First-principles data

We ran BEEF-vdW on Te at the Sb position (Te_Sb) (site 5 of 7) in triclinic In₂Ga₅Sb₇ [P1] (1 in 14) (remark: doubtful) and found that its energy of substitution is 0.0 eV.
We ran DFT (PBEsol) on Hg at the In position (Hg_In) in tetragonal ZnInAlTe₄ [I4̄] (1 in 5) and found that its energy of substitution is 1.1 eV.